Crystal  Space group  Case  lab value  Method  Remark  WF [eV]
fcc Cu(001)  -  10.7 Å film  work function 4.6 eV (single crystal, (001) face)  PBE+D3(BJ)  -  4.6
rock-salt InN(001)  -  14.0 Å film  -  DFT (LDA)  doubtful  4.6
Ga2AlAsSb2  -  (010)-oriented film, about 9 Å thick ({100} on the underlying tetragonal axes), with N for the outermost As  -  DFT-PBE  -  4.6
TaNbN2  Pmc21  (010) surface, 5.7 Å film  -  DFT-PBE  -  4.4
MoAlB MAB phase(001)  -  7.7 Å film  -  DFT-PBE  -  4.4
Sn2PbSi(010)  P21/m  8.9 Å film  -  DFT (LDA)  -  4.7
HfSiSe(100)  P4/nmm  5.3 Å film  -  revPBE  -  4.7
VReSi4(100)  C2/m  15.4 Å film  -  DFT-r2SCAN  -  4.6
TaNb2CN2(010)  Imm2  4.4 Å film  -  DFT-r2SCAN  -  3.1
Ti2Cu(100)  I4/mmm  4.3 Å film  -  vdW-DF-C09  -  3.2
Co4HfZrSi4(010)  C2/m  3.7 Å film  -  PW91  -  4.6
CuMnSe2(11-20)  R-3m  5.6 Å film  -  DFT-PBE  -  4.4